* Au₃Cu [I4/mmm], -1.2% biaxial strain in the (100) plane: EAM (force field) strain energy 0.768 meV atom⁻¹, ⟨σ∥⟩ (tension positive) -0.711 GPa
* InAl4P5 [R3m], +1% biaxial strain in the (0001) plane: GFN1-xTB (tight binding) strain energy 1.926 meV atom⁻¹, ⟨σ∥⟩ (tension positive) 1.357 GPa